DFT results

Within r²SCAN, a Hf atom occupying a Cd lattice site (Hf_Cd) in zinc-blende CdTe (site fraction 1/16) (remark: doubtful) is found to have an energy of substitution of 1.52 eV.
Within PBEsol, a neutral Ir monovacancy (V_Ir) (site 2 of 3) in La2Ir4CuGa3 [No. 115] (30 atoms per supercell) is found to have a density of electronic states g(E) within roughly 0.4 eV on either side of the Fermi level of 0.497 states/eV per atom.
LaCo2Pt3 [No. 65] was studied in r²SCAN, where its longitudinal sound speed in the polycrystalline material equals 4.248 km/s, its transverse wave speed cT in a polycrystalline solid equals 2.123 km/s and its Debye temperature from elastic wave velocities equals 273.6 K.
Within r²SCAN, an Ag atom occupying a Hg lattice site (Ag_Hg) in Ca2HgSn [No. 225] (site fraction 1/8) is found to have a unit-cell parameter a of 7.617 Å, an average of the 8 shortest interatomic distances from the doping site of 3.266 Å and a relative change in volume per atom of -1.181 %.
The (010) surface of TiMoAl2 [Imm2] (12.6 Å film) was studied in vdW-DF3-opt2, where its calculated band-gap energy equals 0.00 eV.
Within BEEF-vdW, S substituting for Se (site 2 of 3) in NiV2Se6 [C2/m] (1 in 18) is found to have a density of electronic states g(E) within roughly 0.4 eV on either side of the Fermi level of 0.352 states/eV per atom.
An Ir atom occupying an In lattice site (Ir_In) in zinc-blende InP (site fraction 1/16) was studied in WC (remark: doubtful: the moment doesn't fit the electron count, so bands are partly filled on this k-mesh), where its total magnetization of the cell equals 0.592 μB and its maximum atom-resolved spin moment equals 0.179 μB.
Ta4W [No. 87] was studied in rVV10, where its calculated band-gap energy equals 0.00 eV.
VCu3O6 [Cmc21] was studied in PBEsol+DMFT, where its maximum long-time d-shell magnetic moment in the paramagnetic phase equals 0.818 μB and its instantaneous d-shell moment (maximum over sites) equals 0.949 μB.
Within r²SCAN, Mg2Ag3In(010) surface [No. 65] (slab thickness = 6.9 Å) is found to have a mean NN distance of 2.844 Å, a film thickness t from the outermost nuclear positions of 4.849 Å and a smallest interatomic separation of 2.794 Å.
Within mBEEF, ZrRh3Ge2 [No. 194] is found to have a density of electronic states g(E) within roughly 0.4 eV on either side of the Fermi level of 0.311 states/eV per atom.
ordered Ba0.5Sr0.25Ca0.25(11-20) surface [No. 160] (slab thickness = 6.2 Å) was studied in PBEsol, where its work function Φ equals 2.54 eV.
Within HISS, a neutral interstitial H atom (H_i) in Pd3SbO8 [No. 166] (24 atoms per supercell) is found to have a density of electronic states g(E) within roughly 0.4 eV on either side of the Fermi level of 0.108 states/eV per atom.
Within HSE06, TaRh3 [No. 166] (remark: doubtful: it includes the strain energy of another functional's geometry) is found to have an E_form of -0.78 eV atom⁻¹.
HfTa2VC3 [No. 160] was studied in HISS, where its density of electronic states g(E) within roughly 0.4 eV on either side of the Fermi level equals 0.374 states/eV per atom.
A N atom occupying an O lattice site (N_O) in LaTiO3 [No. 167] (site fraction 1/18) was studied in r²SCAN, where its energy of substitution equals 2.14 eV.
Be2HgZnS4(010) surface [No. 8] (slab thickness = 5.5 Å) was studied in HSE06, where its ionization potential equals 6.60 eV.
Within LDA, Mg2MnCdS2Te2 [No. 8] is found to have a maximum atom-resolved spin moment of 4.448 μB.
Sc3AgAl3Ge2(10-10) surface [No. 189] (slab thickness = 5.8 Å) was studied in PBEsol, where its density of electronic states g(E) within roughly 0.2 eV on either side of the Fermi level equals 0.320 states/eV per atom.
Within LDA, Ni3In [No. 221] is found to have a net magnetic moment μ of 0.00 μB per atom.
A neutral Co monovacancy (V_Co) (14-fold site) in Fe5Co6Si [No. 71] (24-atom supercell, referenced to the pure elements) was studied in HSE06 (remark: doubtful: it includes the strain energy of another functional's geometry), where its energy of formation equals 2.38 eV.
K2AgAuTe2(11-20) surface [No. 187] (slab thickness = 9.4 Å) was studied in r²SCAN+D4+SOC (remark: doubtful: it includes the strain energy of another functional's geometry), where its E_surf equals 0.39 J m⁻².
SrCa3Zn4O8 [No. 6] was studied in MACE-MPA-0 (machine-learned potential), where its GH equals 49.10 GPa, its aggregate Young's modulus Y (VRH) equals 120.0 GPa, its highest Gamma-point phonon wavenumber of the calculated cell equals 581.0 cm-1, its formation energy referenced to the Pnma phases of SrZnO2 and CaZnO2 equals 8.968 meV per atom, its νH equals 0.222 and its longitudinal sound speed in the polycrystalline material equals 5.348 km/s.
Within HSE06, a slab model of the (001) surface of Zr3As2 (≈10-Å-thick layer) is found to have a density of electronic states g(E) within roughly 0.2 eV on either side of the Fermi level of 0.499 states/eV per atom.
RbAgI2(100) surface [No. 119] (slab thickness = 6.7 Å) was studied in PBEsol (remark: doubtful: the cell's symmetry or starting geometry may have kept it from a lower structure), where its E_surf equals 0.24 J m⁻².
Within MS-PBEl, Ta6CrRu(100) surface [No. 139] (slab thickness = 11.2 Å) is found to have a density of electronic states g(E) within roughly 0.2 eV on either side of the Fermi level of 0.944 states/eV per atom.
Cr17SiAl9 [No. 107] was studied in revTPSS, where its density of electronic states g(E) within roughly 0.4 eV on either side of the Fermi level equals 0.759 states/eV per atom.
Within r²SCAN, a neutral Nb monovacancy (V_Nb) (site 1 of 2) in HfNb2TiO8 [No. 6] (24 atoms per supercell) is found to have a density of electronic states g(E) within roughly 0.4 eV on either side of the Fermi level of 0.636 states/eV per atom.
Within PBEsol, vacancy-ordered double perovskite Rb2ZrCl6 [Fm-3m] is found to have an E_form of -2.04 eV atom⁻¹.
A Ti atom occupying a Hf lattice site (Ti_Hf) in MgHfZrPd [No. 99] (site fraction 1/8) was studied in r²SCAN+SOC, where its density of electronic states g(E) within roughly 0.4 eV on either side of the Fermi level equals 0.553 states/eV per atom.
Within r²SCAN, a neutral Zn monovacancy (V_Zn) (site 1 of 7) in Au3Zn13 [No. 38] (32 atoms per supercell) is found to have a density of electronic states g(E) within roughly 0.4 eV on either side of the Fermi level of 0.270 states/eV per atom.
Within PBEsol, a Sr atom occupying a La lattice site (Sr_La) in LaCo4B4 [No. 86] (site fraction 1/4) is found to have an energy of substitution of 1.02 eV.